Calculated properties

## Mg$_2$Pd$_5$PtB (space group No. 107)
PET-OMat-S (machine-learned potential) results
formation energy: -0.64 eV per atom

## HfS2 (space group Fd-3m), (001) surface, 5.1 Å film
PBEsol results
E$_{vac}$ − E$_{VBM}$: 5.96 eV

## BeTl$_2$GeTe$_4$ (space group No. 121), (001) surface plane, 13.1 Å slab
r2SCAN results
E$_{vac}$ − E$_{VBM}$: 4.93 eV

## SnSe$_3$ (space group No. 11), (100) surface plane, 16.8 Å slab
PBEsol results
E$_{vac}$ − E$_{VBM}$: 4.55 eV

## Hf$_3$Zr$_2$Mn (space group No. 65), (100) surface plane, 4.9 Å slab
r2SCAN results
work function φ: 3.73 eV

## wolframite-type MgMoO$_4$ (space group No. 13), scandium dopant on a magnesium site ($\mathrm{Sc_{Mg}}$), on 1 of 4 sublattice sites
LDA results
remark: doubtful: it includes the strain energy of another functional's geometry
substitution energy E$_{sub}$: -1.93 eV

## ordered In$_{0.25}$Ga$_{0.25}$Al$_{0.5}$Sb (space group No. 111), neutral antimony self-interstitial ($\mathrm{Sb_{i}}$), calculated in a cell of 32 atoms
r2SCAN results
N(E) within ~0.4 eV of E$_F$: 0.383 states/eV per atom

## Hf$_2$Zr$_2$N$_3$ (space group No. 12), (110) surface plane, 9.2 Å slab
r2SCAN+D3(BJ)-ATM results
work function φ: 3.43 eV

## alpha-NbO2 (space group I41/a), neutral Nb vacancy (site 2 of 2), 48-atom cell, Nb-rich
PBEsol results
remark: doubtful: the cell isn't fully relaxed
defect formation enthalpy ΔH$_f$: 2.71 eV

## Pb$_3$O$_4$ (space group No. 55)
HSE06 results
strong-absorption onset (α = 10 μm⁻¹): 3.254 eV
optical reflectance for 589 nm light: 18.82 %
real part of the complex refractive index at 589 nm: 2.533
imaginary refractive index (589 nm): 0.000
real part of the complex refractive index at 193 nm: 2.458
imaginary refractive index (193 nm): 1.462
measured: Pb3O4 (P42/mbc): refractive index 2.42 (at 589 nm)

## La$_2$Ni$_4$P$_3$ (space group No. 119), (100) surface plane, 7.9 Å slab
HSE06 results
remark: doubtful: it includes the strain energy of another functional's geometry
surface formation energy: 1.54 J/m2

## MgSc3In2, (110) film, about 8 Å thick, with Tl for the outermost In
HSE06 results
work function φ: 4.02 eV